Simulation summary

Formula & Symmetry & System & Functional & Remark & Result \\
\hline
bixbyite In2O3 & Ia-3 & Cu on In's site, on the In site with 6 O neighbours at a mean 2.18 Å, net spin 2 μB at charge 0 and 1 μB at charge -1, in a metastable form at charge -1 & HSE06 & the host also self-traps holes; such values missed their lab check & emission width at 0 K (hole capture at charge -1) 0.43 eV \\
wurtzite AlN & P63mc & vacancy of N, net spin 1 μB at charge 0 and 0 μB at charge -1 & HSE06 + one-dimensional multiphonon theory & the spin is unsure; such values missed their lab check badly, and real capture can be far faster & direct multiphonon capture cross-section at 300 K (electron capture at charge 0) 4.4e-16 cm²; direct multiphonon capture cross-section at 150 K (electron capture at charge 0) 6.6e-16 cm²; direct multiphonon capture cross-section at 450 K (electron capture at charge 0) 3.2e-16 cm²; direct multiphonon capture coefficient at 300 K (electron capture at charge 0) 9.3e-09 cm³/s; activation energy of the capture cross-section near 300 K (electron capture at charge 0) -0.02 eV \\